Simulation summary

initially adsorbate-free Mo(100) slab with N added at an areal density of 7.6 nm⁻², recoil ejection of Mo from the surface, one trajectory following a 7.991 eV push of Mo directly away from the surface along its normal, 9 Mo-Mo and 4 Mo-N bonds holding it, 0.35 Å beneath the uppermost atom, 0.79 nm² cell at 0 K by r²SCAN molecular dynamics => rise of the Mo (at 155.66 fs) 3.52 Å, rise of the Mo (at 197.76 fs) 4.01 Å